First-principles data

We ran SevenNet-0 (machine-learned potential) on Co3Cu3Sn2 in Pmm2 (+2.4% uniaxial strain along [100]) and found that its elastic strain energy is 2.095 meV atom⁻¹ and its σ_uniaxial (tensile > 0) is 1.996 GPa.